First-principles data

According to PBEsol + spin-orbit coupling, hexagonal Pt5 Sr1 [P6/mmm, #191] has a temperature coefficient of resistivity at room temperature of 0.35 % per K, a ρ(77 K) of 4.7 μΩ·cm, a ρ_wire (8 nm, 300 K, best of three axes) of 26 μΩ·cm, a current-weighted electron mean free path at room temperature of 7.1 nm, a Drude relaxation time at room temperature of 13 fs and an electronic thermal conductivity from the Wiedemann–Franz law at room temperature of 32 W/(m·K).
According to r2SCAN, Hf4C3N [Pm-3m] has a temperature coefficient of resistivity at room temperature of 0.48 % per K, a ρ(77 K) of 1.3 μΩ·cm, a ρ_wire (8 nm, 300 K, best of three axes) of 27 μΩ·cm, a current-weighted electron mean free path at room temperature of 12 nm, a Drude relaxation time at room temperature of 14 fs and an electronic thermal conductivity from the Wiedemann–Franz law at room temperature of 52 W/(m·K).
At the r2SCAN level, orthorhombic Rh2 Sb1 [Pnma, #62] shows a temperature coefficient of resistivity at room temperature of 0.35 % per K, a ρ(77 K) of 13 μΩ·cm, a ρ_wire (8 nm, 300 K, best of three axes) of 71 μΩ·cm, a current-weighted electron mean free path at room temperature of 3.5 nm, a Drude relaxation time at room temperature of 12 fs and an electronic thermal conductivity from the Wiedemann–Franz law at room temperature of 11 W/(m·K).
According to r2SCAN, tetragonal Ga3 Rh2 Ru1 [P4/mmm, #123] has a temperature coefficient of resistivity at room temperature of 0.36 % per K, a ρ(77 K) of 1.5 μΩ·cm, a ρ_wire (8 nm, 300 K, best of three axes) of 30 μΩ·cm, a current-weighted electron mean free path at room temperature of 22 nm, a Drude relaxation time at room temperature of 24 fs and an electronic thermal conductivity from the Wiedemann–Franz law at room temperature of 83 W/(m·K).
According to r2SCAN, orthorhombic Ca2 La1 Rh1 [Cmcm, #63] has a temperature coefficient of resistivity at room temperature of 0.34 % per K, a ρ(77 K) of 13 μΩ·cm, a ρ_wire (8 nm, 300 K, best of three axes) of 98 μΩ·cm, a current-weighted electron mean free path at room temperature of 8.3 nm, a Drude relaxation time at room temperature of 26 fs and an electronic thermal conductivity from the Wiedemann–Franz law at room temperature of 12 W/(m·K).
At the PBEsol + spin-orbit coupling level, monoclinic IrTe₂ (iridium ditelluride) [C2/m, #12] shows a temperature coefficient of resistivity at room temperature of 0.35 % per K, a ρ(77 K) of 5.3 μΩ·cm, a ρ_wire (8 nm, 300 K, best of three axes) of 60 μΩ·cm, a current-weighted electron mean free path at room temperature of 19 nm, a Drude relaxation time at room temperature of 38 fs and an electronic thermal conductivity from the Wiedemann–Franz law at room temperature of 24 W/(m·K).
At the PBEsol + spin-orbit coupling level, ThCoGa [P-62m] shows a temperature coefficient of resistivity at room temperature of 0.35 % per K, a ρ(77 K) of 9.4 μΩ·cm, a ρ_wire (8 nm, 300 K, best of three axes) of 43 μΩ·cm, a current-weighted electron mean free path at room temperature of 3.6 nm, a Drude relaxation time at room temperature of 11 fs and an electronic thermal conductivity from the Wiedemann–Franz law at room temperature of 14 W/(m·K).
According to r2SCAN, orthorhombic RhGe (rhodium germanide) [Pnma, #62] has a temperature coefficient of resistivity at room temperature of 0.35 % per K, a ρ(77 K) of 7.8 μΩ·cm, a ρ_wire (8 nm, 300 K, best of three axes) of 26 μΩ·cm, a current-weighted electron mean free path at room temperature of 3.7 nm, a Drude relaxation time at room temperature of 6.8 fs and an electronic thermal conductivity from the Wiedemann–Franz law at room temperature of 18 W/(m·K).
According to PBEsol + spin-orbit coupling, Ir2HfAl [I4/mmm] has a temperature coefficient of resistivity at room temperature of 0.35 % per K, a ρ(77 K) of 2.4 μΩ·cm, a ρ_wire (8 nm, 300 K, best of three axes) of 7.0 μΩ·cm, a current-weighted electron mean free path at room temperature of 15 nm, a Drude relaxation time at room temperature of 15 fs and an electronic thermal conductivity from the Wiedemann–Franz law at room temperature of 60 W/(m·K).
According to r2SCAN, cubic Au1 Ga2 [Fm3̄m, #225] has a temperature coefficient of resistivity at room temperature of 0.35 % per K, a ρ(77 K) of 2.1 μΩ·cm, a ρ_wire (8 nm, 300 K, best of three axes) of 21 μΩ·cm, a current-weighted electron mean free path at room temperature of 11 nm, a Drude relaxation time at room temperature of 7.9 fs and an electronic thermal conductivity from the Wiedemann–Franz law at room temperature of 71 W/(m·K).
At the r2SCAN level, Zr3ZnN [Cmcm] shows a temperature coefficient of resistivity at room temperature of 0.37 % per K, a ρ(77 K) of 8.3 μΩ·cm, a ρ_wire (8 nm, 300 K, best of three axes) of 36 μΩ·cm, a current-weighted electron mean free path at room temperature of 3.4 nm, a Drude relaxation time at room temperature of 7.9 fs and an electronic thermal conductivity from the Wiedemann–Franz law at room temperature of 13 W/(m·K).
According to PBEsol + spin-orbit coupling, Sc5Bi4Se [I4/mmm] has a temperature coefficient of resistivity at room temperature of 0.35 % per K, a ρ(77 K) of 14 μΩ·cm, a ρ_wire (8 nm, 300 K, best of three axes) of 96 μΩ·cm, a current-weighted electron mean free path at room temperature of 6.0 nm, a Drude relaxation time at room temperature of 11 fs and an electronic thermal conductivity from the Wiedemann–Franz law at room temperature of 11 W/(m·K).
According to r2SCAN, AlB2-type HfB2 [P6/mmm] has a temperature coefficient of resistivity at room temperature of 0.50 % per K, a ρ(77 K) of 0.42 μΩ·cm, a ρ_wire (8 nm, 300 K, best of three axes) of 28 μΩ·cm, a current-weighted electron mean free path at room temperature of 46 nm, a Drude relaxation time at room temperature of 41 fs and an electronic thermal conductivity from the Wiedemann–Franz law at room temperature of 140 W/(m·K).
According to r2SCAN, MgPt3 [Pm-3m] has a temperature coefficient of resistivity at room temperature of 0.35 % per K, a ρ(77 K) of 2.5 μΩ·cm, a ρ_wire (8 nm, 300 K, best of three axes) of 21 μΩ·cm, a current-weighted electron mean free path at room temperature of 6.4 nm, a Drude relaxation time at room temperature of 8.3 fs and an electronic thermal conductivity from the Wiedemann–Franz law at room temperature of 56 W/(m·K).
At the PBEsol + spin-orbit coupling level, hexagonal Ba1 Pt5 [P6/mmm, #191] shows a temperature coefficient of resistivity at room temperature of 0.35 % per K, a ρ(77 K) of 5.3 μΩ·cm, a ρ_wire (8 nm, 300 K, best of three axes) of 30 μΩ·cm, a current-weighted electron mean free path at room temperature of 7.0 nm, a Drude relaxation time at room temperature of 14 fs and an electronic thermal conductivity from the Wiedemann–Franz law at room temperature of 28 W/(m·K).
According to PBEsol + spin-orbit coupling, orthorhombic Hf1 N1 Ti2 [Cmmm, #65] has a temperature coefficient of resistivity at room temperature of 0.42 % per K, a ρ(77 K) of 2.0 μΩ·cm, a ρ_wire (8 nm, 300 K, best of three axes) of 30 μΩ·cm, a current-weighted electron mean free path at room temperature of 10 nm, a Drude relaxation time at room temperature of 21 fs and an electronic thermal conductivity from the Wiedemann–Franz law at room temperature of 39 W/(m·K).
At the PBEsol + spin-orbit coupling level, orthorhombic Al2 Ba1 Ir1 [Cmcm, #63] shows a temperature coefficient of resistivity at room temperature of 0.36 % per K, a ρ(77 K) of 7.8 μΩ·cm, a ρ_wire (8 nm, 300 K, best of three axes) of 46 μΩ·cm, a current-weighted electron mean free path at room temperature of 5.7 nm, a Drude relaxation time at room temperature of 11 fs and an electronic thermal conductivity from the Wiedemann–Franz law at room temperature of 16 W/(m·K).
According to r2SCAN, orthorhombic As1 Nb1 Ni1 [Pnma, #62] has a temperature coefficient of resistivity at room temperature of 0.36 % per K, a ρ(77 K) of 4.8 μΩ·cm, a ρ_wire (8 nm, 300 K, best of three axes) of 72 μΩ·cm, a current-weighted electron mean free path at room temperature of 16 nm, a Drude relaxation time at room temperature of 37 fs and an electronic thermal conductivity from the Wiedemann–Franz law at room temperature of 23 W/(m·K).
According to r2SCAN, orthorhombic S3 Sc4 [Cmmm, #65] has a temperature coefficient of resistivity at room temperature of 0.38 % per K, a ρ(77 K) of 5.8 μΩ·cm, a ρ_wire (8 nm, 300 K, best of three axes) of 58 μΩ·cm, a current-weighted electron mean free path at room temperature of 5.1 nm, a Drude relaxation time at room temperature of 12 fs and an electronic thermal conductivity from the Wiedemann–Franz law at room temperature of 15 W/(m·K).
According to r2SCAN, hexagonal Ca1 Li1 Pb1 [P6̄m2, #187] has a temperature coefficient of resistivity at room temperature of 0.36 % per K, a ρ(77 K) of 10 μΩ·cm, a ρ_wire (8 nm, 300 K, best of three axes) of 83 μΩ·cm, a current-weighted electron mean free path at room temperature of 8.1 nm, a Drude relaxation time at room temperature of 13 fs and an electronic thermal conductivity from the Wiedemann–Franz law at room temperature of 14 W/(m·K).
According to r2SCAN, MgZn2-type ZrTc₂ has a temperature coefficient of resistivity at room temperature of 0.35 % per K, a ρ(77 K) of 16 μΩ·cm, a ρ_wire (8 nm, 300 K, best of three axes) of 90 μΩ·cm, a current-weighted electron mean free path at room temperature of 1.4 nm, a Drude relaxation time at room temperature of 3.5 fs and an electronic thermal conductivity from the Wiedemann–Franz law at room temperature of 8.2 W/(m·K).
According to PBEsol + spin-orbit coupling, ullmannite-type PdSbS has a temperature coefficient of resistivity at room temperature of 0.37 % per K, a ρ(77 K) of 7.8 μΩ·cm, a ρ_wire (8 nm, 300 K, best of three axes) of 110 μΩ·cm, a current-weighted electron mean free path at room temperature of 8.7 nm, a Drude relaxation time at room temperature of 13 fs and an electronic thermal conductivity from the Wiedemann–Franz law at room temperature of 14 W/(m·K).
At the r2SCAN level, monoclinic Ta1 W1 [Cm, #8] shows a temperature coefficient of resistivity at room temperature of 0.36 % per K, a ρ(77 K) of 1.4 μΩ·cm, a ρ_wire (8 nm, 300 K, best of three axes) of 17 μΩ·cm, a current-weighted electron mean free path at room temperature of 10 nm, a Drude relaxation time at room temperature of 13 fs and an electronic thermal conductivity from the Wiedemann–Franz law at room temperature of 82 W/(m·K).
According to r2SCAN, hexagonal As1 Hf1 Mo1 [P6̄2m, #189] has a temperature coefficient of resistivity at room temperature of 0.36 % per K, a ρ(77 K) of 9.7 μΩ·cm, a ρ_wire (8 nm, 300 K, best of three axes) of 50 μΩ·cm, a current-weighted electron mean free path at room temperature of 5.4 nm, a Drude relaxation time at room temperature of 13 fs and an electronic thermal conductivity from the Wiedemann–Franz law at room temperature of 11 W/(m·K).